When titanium tantalum carbide (TiTa3C4) (space group Pmmm) is calculated with DFT (PBE), the electronic density of states near the Fermi level (within about 0.4 eV) is 0.309 states/eV per atom.
We ran PET-MAD-S 1.6 (machine-learned potential) on a (010) slab of MoGeSi (space group Fdd2) (4.4 Å film) and found that its surface energy per unit area is 1.84 J/m².
We ran rVV10 on Br replacing S (Br_S) (site 3 of 3) in Hf3Zr2S3Se7 (space group P3m1) (1 in 9) (remark: doubtful) and found that its total spin moment ms of the cell is 0.457 μB and its maximum atom-resolved spin moment is 0.058 μB.
When a (010) slab of palladium selenide (Pd7Se2) (space group P2_1/c) (8.0 Å film) is calculated with r2SCAN meta-GGA, the workfunction is 4.97 eV.
We ran DFT-LDA on a (010) slab of thenardite (Na2SO4) (9.5 Å film) and found that its mean NN distance is 1.720 Å, its distance between the top and bottom atomic planes of the slab is 9.189 Å and its smallest interatomic separation is 1.470 Å.
When Ge3Sn3P5N3 (space group P-6) is calculated with PET-MAD-S 1.6 (machine-learned potential), the volume per atom is 20.3 A^3/atom.
When the (001) surface of β-SnF2 (space group P212121) (8.2 Å film) is calculated with DFT (PBEsol) (remark: doubtful: the cells may differ in a second way, such as a distortion that only some of them made, so their differences needn't come from the stated change), the mean NN distance is 2.086 Å, the distance between the top and bottom atomic planes of the slab is 6.896 Å and the smallest interatomic separation is 2.083 Å.
When a (110) thin film of aluminum arsenide (AlAs) (about 12 Å thick) is calculated with DFT (PBE), the calculated minimum direct band gap is 1.618 eV.
We ran DFT (PBE) on a nanosheet of BiSbI5Br and found that its formation energy is -0.61 eV atom⁻¹.
Experiment gives the (0001) surface of Ru (P63/mmc) a work function of 5.4 eV (hcp, single crystal, (0001) face). We ran DFT (PBE) on a (0001) slab of hexagonal close-packed Ru (12.9 Å film) and found that its workfunction is 5.02 eV.
We ran SevenNet-l3i5 (machine-learned potential) on Ca2Ir2S5O (space group Amm2) and found that its formation energy is -0.89 eV atom⁻¹.
When a neutral B vacancy defect (Vac_B) (site 2 of 2) in GaAl3B2As6 (space group Cm) (36-atom cell, from the pure elements) is calculated with PBE+D4 (remark: doubtful: it includes the strain energy of another functional's geometry), the ΔEf is 1.33 eV.
We ran DFT (PBEsol) on a neutral Ni-on-Hf antisite in HfNiGe (space group I-4m2) (under +2% of biaxial strain in the (001) plane (on the ordered crystal's own axes), 24-atom cell) and found that its mean outward displacement of first-shell atoms from the defect site is -0.044 Å and its maximum change in position of a host atom is 0.073 Å.
In the lab, SiO2 (P42/mnm) shows a = 4.173, c = 2.672 Å (stishovite, quenched from high pressure, X-ray diffraction) and a density of 4.29 g/cm³ (stishovite, from X-ray cell). We ran DFT (PBE) on stishovite (SiO2) and found that its a is 4.234 Å, its unit-cell edge length c is 2.693 Å, its crystal density is 4.133 g/cc, its mean NN distance is 1.775 Å and its smallest interatomic separation is 1.775 Å.
When aluminum indium gallium oxide (AlIn3Ga4O12) (space group P-3m1) is calculated with DFT (PBEsol) (remark: doubtful: it includes the strain energy of another functional's geometry), the formation energy is -1.88 eV atom⁻¹.
We ran MACE-MPA-0 (machine-learned potential) on Bi replacing Ge (Bi_Ge) (site 3 of 3) in Ge3Si3N8 (space group Cc) (1 in 6) and found that its substitutional energy is 3.73 eV.